Simulation summary

| Formula | Theory | Remark | log10 of the high-pressure-limit unimolecular rate constant k∞ in s⁻¹ at 200 °C | log10 of the high-pressure-limit unimolecular rate constant k∞ in s⁻¹ at 300 °C | log10 of the high-pressure-limit unimolecular rate constant k∞ in s⁻¹ at 400 °C |
|---|---|---|---|---|---|
| gas-phase reaction Hf(iPr)4 → HfH(iPr)3 + propene | transition-state theory on ωB97M(2)//PBE0-D3(BJ) | not checked against measurements; the saddle lies below the separated products | -0.1 | 2.1 | 3.7 |
| gas-phase reaction ZnMe(NHtBu) → ZnMe(NH2) + Me2C=CH2 | transition-state theory on ωB97M-V//PBE0-D3(BJ) | not checked against measurements | -16.8 | -11.6 | -7.9 |